First-principles data

Compound	System	Functional	Remark	Thermochemical threshold energy at 0 K [eV]
the gas-phase dissociative electron attachment e⁻ + CHClBr → CHBr + Cl⁻	-	B2GP-PLYP-D3(BJ)//ωB97X-D3(BJ)	not checked against measurements; a ground state's spin is unsure	0.17
the gas-phase dissociative ionization e⁻ + GaH3(OMe2) → GaH3⁺ (as loosely held pieces) + Me2O + 2 e⁻	-	ωB97M-V//ωB97X-D3(BJ)	not checked against measurements	10.88
the gas-phase dissociative electron attachment e⁻ + ZrCpBr → ZrCp⁻ + Br	-	ωB97M-V//ωB97X-D3(BJ)	not checked against measurements; spin-contaminated	4.28
TaHF₃ + H⁺ + 2e⁻ channel in the electron ionization of gas-phase TaH₂F₃	-	r2SCAN-D4//ωB97X-D3(BJ)	not checked against measurements	16.44
gas-phase dissociative ionization e⁻ + GaMe2(OH2) → GaMe2⁺ + H2O + 2 e⁻	-	B2GP-PLYP-D3(BJ)//ωB97X-D3(BJ)	not checked against measurements	6.16
gas-phase ion-pair formation e⁻ + ZnCpCl → ZnCl⁻ + Cp⁺ + e⁻	-	B2GP-PLYP-D3(BJ)//ωB97X-D3(BJ)	not checked against measurements	9.01
dissociative electron attachment to gas-phase In(OAc)₃ producing In(OAc)₂⁻ and OAc	-	PBE0-D3(BJ)//ωB97X-D3(BJ)	not checked against measurements	1.35
gas-phase dissociative ionization e⁻ + Rh(allyl)(CO)2 → Rh(CO)2 + allyl⁺ + 2 e⁻	-	ωB97M-V//ωB97X-D3(BJ)	not checked against measurements	11.26
the gas-phase dissociative ionization e⁻ + TiCl3(NEtMe) → TiCl3⁺ + NEtMe + 2 e⁻	-	ωB97M-V//ωB97X-D3(BJ)	not checked against measurements	12.07
the gas-phase dissociative ionization e⁻ + AlH2Ph → AlH2 + Ph⁺ + 2 e⁻	-	B2GP-PLYP-D3(BJ)//ωB97X-D3(BJ)	not checked against measurements	12.18
the gas-phase dissociative electron attachment e⁻ + BCl2(OH) → BCl2 + OH⁻	-	CCSD(T)//ωB97X-D3(BJ)	not checked against measurements	4.52
the gas-phase dissociative ionization e⁻ + HfCp2Cl → HfCp2 + Cl⁺ + 2 e⁻	-	r2SCAN-D4//ωB97X-D3(BJ)	not checked against measurements; a ground state's spin is unsure	18.44
gas-phase dissociative electron attachment e⁻ + MeNHNH2 → NHMe⁻ + NH2	parent molecule: methylhydrazine	ωB97M-V//ωB97X-D3(BJ)	not checked against measurements	2.32
dissociative attachment of a free electron to Ta(O)H₂ (gas phase, products Ta(O)H⁻ and H)	-	r2SCAN-D4//ωB97X-D3(BJ)	not checked against measurements	2.03
dissociative attachment of a free electron to COBr (gas phase, products CBr⁻ and O)	-	PBE0-D3(BJ)//ωB97X-D3(BJ)	not checked against measurements	6.03
gas-phase dissociative electron attachment e⁻ + BMe2(NSi2H6) → BMe2⁻ + NSi2H6	-	B2GP-PLYP-D3(BJ)//ωB97X-D3(BJ)	not checked against measurements	5.81
gas-phase ion-pair formation e⁻ + AgCl(PMe3) → AgCl⁻ + PMe3⁺ + e⁻	-	ωB97M-V//ωB97X-D3(BJ)	not checked against measurements	8.13
gas-phase dissociative electron attachment e⁻ + SnEt3 → SnEt2⁻ + C2H5	-	CCSD(T)//ωB97X-D3(BJ)	not checked against measurements	0.69
e + SeOBr → O + SeBr+ + 2e (dissociative ionization, gas phase)	-	ωB97M-V//ωB97X-D3(BJ)	not checked against measurements	12.87
the gas-phase dissociative electron attachment e⁻ + RhBr(CO) → Rh(CO)⁻ + Br	-	CCSD(T)//ωB97X-D3(BJ)	not checked against measurements	1.30
gas-phase dissociative ionization e⁻ + Ni(CO)3(PMe3) → Ni(CO)2(PMe3)⁺ + CO + 2 e⁻	-	r2SCAN-D4//ωB97X-D3(BJ)	not checked against measurements; the double hybrid and the other functionals disagree	8.80
gas-phase ion-pair formation e⁻ + EtCOMe → CH3CO⁺ + C2H5⁻ + e⁻	parent molecule: 2-butanone	CCSD(T)//ωB97X-D3(BJ)	not checked against measurements	10.69
H⁻ + SiCl₂Br⁺ ion-pair channel of gas-phase SiHCl₂Br under electron impact	-	PBE0-D3(BJ)//ωB97X-D3(BJ)	not checked against measurements	10.90
dissociative electron attachment to gas-phase CH₂OH forming OH⁻ and CH₂	parent molecule: hydroxymethyl radical	ωB97M-V//ωB97X-D3(BJ)	not checked against measurements	2.86
gas-phase ion-pair formation e⁻ + SbEtCl2 → SbCl2⁻ + C2H5⁺ + e⁻	-	r2SCAN-D4//ωB97X-D3(BJ)	not checked against measurements; a ground state's spin is unsure	8.72
the gas-phase ion-pair formation e⁻ + RuMeCl2 → RuMeCl⁺ + Cl⁻ + e⁻	-	B2GP-PLYP-D3(BJ)//ωB97X-D3(BJ)	not checked against measurements	8.29
gas-phase dissociative ionization e⁻ + SiCl(NMe2)2 → Si(NMe2)2⁺ + Cl + 2 e⁻	-	ωB97M-V//ωB97X-D3(BJ)	not checked against measurements	10.36
the gas-phase dissociative electron attachment e⁻ + RuEt(CO) → RuEt⁻ + CO	-	r2SCAN-D4//ωB97X-D3(BJ)	not checked against measurements	1.97
gas-phase dissociative electron attachment e⁻ + TiF3(NMe2) → TiF2(NMe2) + F⁻	-	ωB97M-V//ωB97X-D3(BJ)	not checked against measurements	2.38
e + CoOCl → Cl + CoO+ + 2e (dissociative ionization, gas phase)	-	CCSD(T)//ωB97X-D3(BJ)	not checked against measurements; some of this molecule's thresholds have a large triples correction	12.71
dissociation of an isolated Ge₂H₄ molecule into GeH₂GeH and H⁻ upon capture of a free electron	parent molecule: digermene	B2GP-PLYP-D3(BJ)//ωB97X-D3(BJ)	not checked against measurements	2.29
dissociative electron attachment to gas-phase MoO₂(NH₂) forming NH₂⁻ and MoO₂	-	B2GP-PLYP-D3(BJ)//ωB97X-D3(BJ)	not checked against measurements	3.58